Simulation summary

| compound | space group | system | method | remark | result | measured |
|---|---|---|---|---|---|---|
| hexagonal WPb2 | P6222, no. 180 | - | PET-OMAD-S (machine-learned potential) | - | volume 21.7 Å³ per atom | - |
| TiO2 | Pnma | - | DFT (r2SCAN) | doubtful: it includes the strain energy of another functional's geometry | energy relative to the rutile structure 65.11 meV/atom | - |
| PdCoSi2 | P21/m | +0.75% uniaxial strain along [100] | DFT (PBE) | - | volume 13.4 Å³ per atom | - |
| rhombohedral Sb | - | - | DFT (PBE) | - | lattice constant a 4.377 Å; lattice constant c 11.49 Å; density 6.363 g/cm³; mean distance to the nearest neighbour 2.954 Å; shortest distance from Sb to its first shell of neighbours 2.954 Å; longest distance from Sb to its first shell of neighbours 3.417 Å | a = 4.3, c = 11.24 Å (A7, hexagonal axes), density 6.62 g/cm³ (as-cast) |
| SnS | - | sheet | DFT (r2SCAN) | - | mean electron mass 0.26 electron masses | - |
| rhombohedral InGa3P4 | R3m, no. 160 | ε_biax = +3% in the (0001) plane, all other strains zero | DFT (PBEsol) | - | lowest optical phonon at the zone centre (negative if imaginary) 53.07 cm⁻¹ | - |
| rhombohedral BaSrO2 | R-3m, no. 166 | using the BaHgO2 cell parameters | DFT (PBEsol) | - | density of states within about 0.2 eV of the Fermi level 0.844 states/eV per atom; mean Fermi velocity 1.583 10⁵ m/s; elastic constant C11 81.73 GPa; elastic constant C12 43.91 GPa; elastic constant C13 67.62 GPa; elastic constant C33 136.1 GPa | - |
| WSeS | P-6m2 | -1.2% biaxial strain in the (0001) plane | GFN1-xTB (tight binding) | - | volume 17.5 Å³ per atom | - |